Cd4Ga2O7 (P63/mmc), in the unit cell of Zn4Ga2O7 by DFT (PBEsol) -> mean distance to the nearest neighbour 1.945 Å, mean distance from the Cd site to its 4 nearest neighbours 2.015 Å
orthorhombic zinc germanium dinitride (Pna21), [001]–[010] shear strain: +3% by DFT (PBEsol) -> mean distance to the nearest neighbour 1.899 Å, shortest distance from N to its first shell of neighbours 1.851 Å, longest distance from N to its first shell of neighbours 2.040 Å
Ta2NbSi6 (C222), in the unit cell of Ta2NbGe6 by DFT (PBEsol) -> mean distance to the nearest neighbour 2.643 Å, mean distance from the Si site to its 10 nearest neighbours 2.774 Å
PIN (Pmm2), in the unit cell of Pb2InVO6 by rev-vdW-DF2 -> mean distance to the nearest neighbour 2.029 Å, mean distance from the Nb site to its 5 nearest neighbours 1.922 Å